| crystal | space group | system | theory | remark | result |
|---|---|---|---|---|---|
| Rb4STe | R-3m | neutral Rb vacancy (4-fold site), 24-atom supercell | r²SCAN | - | calculated largest energy gap near the Fermi level 2.203 eV; calculated highest occupied to lowest unoccupied eigenvalue gap 0.000 eV |
| Ge2SSe | - | isolated sheet | PBEsol | - | electron affinity χ 3.4 eV |
| TaNb3Se8 | P3m1 | neutral Ta self-interstitial, 36-atom simulation cell, with respect to the elemental phases | MACE-MPA-0 (machine-learned potential) | doubtful: it includes the strain energy of another functional's geometry | energy of formation 0.5 eV |
| (11-20)-oriented MgPbSSe surface | R3m | film thickness 6.1 Å | PBE | - | ionization potential 4.6 eV |